Calculated properties

| Crystal | System | Theory | Remark | Result |
|---|---|---|---|---|
| plasma-free ALD of Rh onto Rh(211) from (η5-MeC5H4)Rh(η4-1,3-C6H8) and O$_2$, dosed in that order | doses: 10 Pa for 2 s then 100 Pa for 10 s, with 5 s purges, chd: 1,3-cyclohexadiene | a mean-field microkinetic model on r2SCAN+rVV10//rev-vdW-DF2 (worse than guessing on published processes) | this model missed its lab check; every site acts as a step edge in the model; the precursor already loosens a ligand as it lands; the model has no sink for the precursor's carbon, so any that stays limits growth; crowding rests on a rough rule; saturation is unsure, as dense layers rebuild the surface; the slab's lower magnetic state isn't used; no growth of Rh, with solid RhO2 favoured; that may be false, as this functional puts deposition too far uphill | net Rh growth per cycle (100 °C) 0.00 atoms/nm² |
| Pt(CH$_3$)$_2$(CO)$_2$/H$_2$O thermal ALD process for Pt on Pt(111) | doses: 10 Pa for 2 s then 100 Pa for 10 s, with 5 s purges | a mean-field microkinetic model on r2SCAN+rVV10//rev-vdW-DF2 (worse than guessing on published processes) | this model missed its lab check; the model has no sink for the precursor's carbon, so any that stays limits growth; saturation is unsure, as dense layers rebuild the surface; no growth of Pt, with solid C favoured; that may be false, as this functional puts deposition too far uphill | net Pt growth per cycle (100 °C) 0.00 atoms/nm² |
| Sb on Se's site in free-standing monolayer 1T-ZrSe2 | - | r2SCAN+rVV10 | such values missed their lab check | transition level above valence band (0/-1) 0.45 eV; transition level below conduction band (0/-1) 0.39 eV; transition level relative to the vacuum level (0/-1) -5.54 eV |
| gaseous SiOF2 | name: difluorooxosilicon | binary-encounter-Bethe (BEB) theory on G0W0 levels//ωB97X-D3(BJ) | not checked against measurements | electron-impact ionization rate coefficient (Maxwellian electrons, kT = 2 eV) 4.1e-17 m³/s; electron-impact ionization rate coefficient (Maxwellian electrons, kT = 3 eV) 5e-16 m³/s; electron-impact ionization rate coefficient (Maxwellian electrons, kT = 5 eV) 4.4e-15 m³/s; electron-impact ionization rate coefficient (Maxwellian electrons, kT = 10 eV) 3e-14 m³/s |